| formula | case | theory | remark | result |
|---|---|---|---|---|
| Ru(CH2C(CH)CH2)(CO)3* → Ru(CO)3* + CH2C(CH)CH2* on the Al/Ru-terminated RuAl(110) surface | - | harmonic transition-state theory on optB88-vdW//rev-vdW-DF2 | the same calculation in rev-vdW-DF2 missed its lab check on barriers; a ligand is bound by another atom than usual; the barrier may be far too high, as the path may not begin at the reactant's lowest pose | log10 of the forward rate constant in s⁻¹ (200 °C) 6.0; log10 of the forward rate constant in s⁻¹ (300 °C) 7.2; log10 of the forward rate constant in s⁻¹ (400 °C) 8.1 |
| *Ir(CH2CHCHCH) → *Ir + *CH2CHCHCH on Ir(100) | - | harmonic transition-state theory on RPBE//rev-vdW-DF2 | - | log10 of the forward rate constant in s⁻¹ (200 °C) 3.9; log10 of the forward rate constant in s⁻¹ (300 °C) 5.5; log10 of the forward rate constant in s⁻¹ (400 °C) 6.6; log10 of the backward rate constant in s⁻¹ (300 °C, per site at unit coverages) 5.0 |
| step ZrF4* + H* → ZrF3* + HF* on ZrSi2(021) in the setting with c < a < b, Si-terminated | - | harmonic transition-state theory on rev-vdW-DF2 | this method missed its lab check on barriers; the path's real top is probably higher; only an estimate, as no saddle converged | log10 of the forward rate constant in s⁻¹ (200 °C, per site at unit coverages) -6.9; log10 of the forward rate constant in s⁻¹ (300 °C, per site at unit coverages) -3.0; log10 of the forward rate constant in s⁻¹ (400 °C, per site at unit coverages) -0.4; log10 of the backward rate constant in s⁻¹ (300 °C, per site at unit coverages) 8.7 |
| the reaction SiH3CH3* → CH3* + SiH3* on Si-terminated NbSi2(10-12) precovered with 7.8 CH3O per nm² | 1.53 nm² cell | harmonic transition-state theory on r²SCAN+rVV10//rev-vdW-DF2 | the same calculation in rev-vdW-DF2 missed its lab check on clean surfaces' barriers; the surface itself rearranges; an adsorbed state may be short-lived; the layer rearranges into a higher form than its reference, and a lower one may exist; only an estimate, as no saddle converged | log10 of the forward rate constant in s⁻¹ (200 °C) -15.2; log10 of the forward rate constant in s⁻¹ (300 °C) -10.9; log10 of the forward rate constant in s⁻¹ (400 °C) -7.9 |